Calculated properties

a (101)-oriented tetragonal Ag2CdI4 surface (space group #121) (17.0 Å thick film) was studied in DFT (LDA), where its electron affinity (EA) equals 4.26 eV.